Formula  Space group  Theory  Result
orthorhombic PtSiS  Pca2_1, No. 29  r2SCAN meta-GGA  refractive index for light polarized along the a axis 3.686; refractive index for polarisation parallel to the b-axis 3.691; n (E ∥ c) 3.677
rhombohedral Na3MoO3F3  R3, No. 146  r2SCAN meta-GGA  refractive index n⊥ for polarisation normal to c 1.593; n (E ∥ c) 1.502
LN-type ZnSnO3  -  r2SCAN meta-GGA  refractive index n⊥ for polarisation normal to c 2.091; n (E ∥ c) 2.057
tetragonal HfTi2Ni4Sb4  I-42m, No. 121  r2SCAN meta-GGA  refractive index n⊥ for polarisation normal to c 4.400; n (E ∥ c) 4.367
BaZnOTe  P63mc  r2SCAN meta-GGA  refractive index n⊥ for polarisation normal to c 2.518; n (E ∥ c) 2.118
tetragonal MgInGaSe4  I-4, No. 82  r2SCAN and r2SCAN+rVV10  refractive index n⊥ for polarisation normal to c 2.449; n (E ∥ c) 2.493
rhombohedral Tl3AsS3  R3m, No. 160  r2SCAN and r2SCAN+rVV10  refractive index n⊥ for polarisation normal to c 3.060; n (E ∥ c) 2.853
tetragonal CaCu2F8  I422, No. 97  r2SCAN meta-GGA  refractive index n⊥ for polarisation normal to c 1.598; n (E ∥ c) 1.676
hexagonal Ba4OBr6  P6_3mc, No. 186  r2SCAN and r2SCAN+rVV10  refractive index n⊥ for polarisation normal to c 1.818; n (E ∥ c) 1.825
stannite Cu2ZnSiS4  I-42m  r2SCAN meta-GGA  refractive index n⊥ for polarisation normal to c 2.576; n (E ∥ c) 2.653
W2SeS3  Pm  r2SCAN meta-GGA  refractive index with the optical electric field at polar angle 0° from the z-axis and azimuthal angle 0° from the x-axis 2.388; refractive index for light polarized along the a axis 3.688; refractive index for polarisation parallel to the b-axis 3.691
trigonal W2MoSe4S2  P3m1, No. 156  r2SCAN meta-GGA  refractive index n⊥ for polarisation normal to c 3.767; n (E ∥ c) 2.317
Zn2TeSe  P-4m2  r2SCAN and r2SCAN+rVV10  refractive index n⊥ for polarisation normal to c 2.680; n (E ∥ c) 2.679
tetragonal ordered Mg0.75Cd0.25Te  P-4m2, No. 115  r2SCAN and r2SCAN+rVV10  refractive index n⊥ for polarisation normal to c 2.345; n (E ∥ c) 2.330
tetragonal SrAu2F8  I422, No. 97  r2SCAN meta-GGA  refractive index n⊥ for polarisation normal to c 1.536; n (E ∥ c) 1.584
ScIn(PO4)2  I-4m2  r2SCAN meta-GGA  refractive index n⊥ for polarisation normal to c 1.809; n (E ∥ c) 1.910
tetragonal In2Te2Se  I4_1md, No. 109  r2SCAN and r2SCAN+rVV10  refractive index n⊥ for polarisation normal to c 2.484; n (E ∥ c) 2.388
Ag2AlAsSe4  I-4  r2SCAN and r2SCAN+rVV10  refractive index n⊥ for polarisation normal to c 3.006; n (E ∥ c) 2.974
tetragonal Mg3GeTe4  I-42m, No. 121  r2SCAN meta-GGA  refractive index n⊥ for polarisation normal to c 2.577; n (E ∥ c) 2.520
triclinic Sr2B2S5  P1, No. 1  r2SCAN and r2SCAN+rVV10  refractive index with the optical electric field at polar angle 59° from the z-axis and azimuthal angle −25° from the x-axis 1.799; refractive index with the optical electric field at polar angle 88° from the z-axis and azimuthal angle 66° from the x-axis 2.020; refractive index with the optical electric field at polar angle 31° from the z-axis and azimuthal angle 160° from the x-axis 2.123
monoclinic CaGeTe2  Pm, No. 6  r2SCAN and r2SCAN+rVV10  refractive index with the optical electric field at polar angle 12° from the z-axis and azimuthal angle 180° from the x-axis 3.167; refractive index with the optical electric field at polar angle 78° from the z-axis and azimuthal angle 0° from the x-axis 3.479; refractive index for polarisation parallel to the b-axis 3.975
rhombohedral Cu3NbTe3Se  R3m, No. 160  r2SCAN and r2SCAN+rVV10  refractive index n⊥ for polarisation normal to c 3.012; n (E ∥ c) 2.908
tetragonal AgAlGeTe4  I-4, No. 82  r2SCAN and r2SCAN+rVV10  refractive index n⊥ for polarisation normal to c 3.177; n (E ∥ c) 3.220
SrTaO2N  Ima2  r2SCAN meta-GGA  refractive index for light polarized along the a axis 2.934; refractive index for polarisation parallel to the b-axis 2.533; n (E ∥ c) 2.303
orthorhombic Bi5Nb3O15  Pnc2, No. 30  r2SCAN meta-GGA  refractive index for light polarized along the a axis 2.312; refractive index for polarisation parallel to the b-axis 2.432; n (E ∥ c) 2.357
La3CuGeSe7  P63  r2SCAN meta-GGA  refractive index n⊥ for polarisation normal to c 2.838; n (E ∥ c) 2.796
NH4BAsO4F  Cc  r2SCAN and r2SCAN+rVV10  refractive index with the optical electric field at polar angle 13° from the z-axis and azimuthal angle 0° from the x-axis 1.569; refractive index with the optical electric field at polar angle 77° from the z-axis and azimuthal angle 180° from the x-axis 1.592; refractive index for polarisation parallel to the b-axis 1.605
orthorhombic ordered Cd0.25Zn0.75Se  Amm2, No. 38  r2SCAN meta-GGA  refractive index for light polarized along the a axis 2.539; refractive index for polarisation parallel to the b-axis 2.546; n (E ∥ c) 2.543
tetragonal BPSe4  I-4, No. 82  r2SCAN meta-GGA  refractive index n⊥ for polarisation normal to c 2.652; n (E ∥ c) 2.643
tetragonal Ag2BeGeS4  I-4, No. 82  r2SCAN meta-GGA  refractive index n⊥ for polarisation normal to c 2.566; n (E ∥ c) 2.491
tetragonal CuGaSnS4  I-4, No. 82  r2SCAN meta-GGA  refractive index n⊥ for polarisation normal to c 2.711; n (E ∥ c) 2.632
Cu3TaTeSe2S  Cm  r2SCAN meta-GGA  refractive index with the optical electric field at polar angle 57° from the z-axis and azimuthal angle 180° from the x-axis 2.591; refractive index for polarisation parallel to the b-axis 2.618; refractive index with the optical electric field at polar angle 33° from the z-axis and azimuthal angle 0° from the x-axis 2.661